Calculated properties

When Pt3GeBi5 (space group P31m) is calculated with r2SCAN+rVV10, the net spin moment is 0.00 μB per atom.

When TaNi4PtTe2 (space group I4/mmm) is calculated with DFT-r2SCAN, the net spin moment is 0.00 μB per atom.

We ran r2SCAN+U on Ni5FeO6 (space group C2/m) (remark: the magnetic order is undecided) and found that its net spin moment is 0.00 μB per atom.

We ran DFT-r2SCAN on NaBa3Ge4 (space group Pmmn) and found that its net spin moment is 0.00 μB per atom.

When Pt3AgSn4 (space group P6_3/mmc) is calculated with DFT-r2SCAN, the net spin moment is 0.00 μB per atom.

We ran DFT-r2SCAN on NdNb3O9 (space group Pna2_1) (remark: 4f moments left out) and found that its net spin moment is 0.00 μB per atom.

We ran DFT-r2SCAN on NiGaGe (space group F-43m) and found that its net spin moment is 0.00 μB per atom.

When SrCu2GeSe4 (space group Ama2) is calculated with r2SCAN+rVV10, the net spin moment is 0.00 μB per atom.

We ran DFT-HSE06 on layered LiCrO2 (space group R-3m) and found that its net spin moment is 0.00 μB per atom.

When Hf3GaGe3SiTe (space group I-4m2) is calculated with r2SCAN+rVV10, the net spin moment is 0.00 μB per atom.

When eta-Nb3Ni2Si is calculated with DFT-PBEsol, the net spin moment is 0.00 μB per atom.

When Cu15RhB16Se16S16 (space group P1) is calculated with r2SCANh, the net spin moment is 0.03 μB per atom.

We ran DFT-r2SCAN on rhodium metal (space group P-62m) and found that its net spin moment is 0.00 μB per atom.

When K7NdIrTa7O24 (space group P1) is calculated with r2SCANh (remark: 4f moments left out), the net spin moment is 0.00 μB per atom.

When Li2ZnSnTe4 (space group I-4) is calculated with r2SCAN+rVV10, the net spin moment is 0.00 μB per atom.

We ran r2SCAN+rVV10 on ordered Cs0.5Li0.5YGeS3 (space group R-3) and found that its net spin moment is 0.00 μB per atom.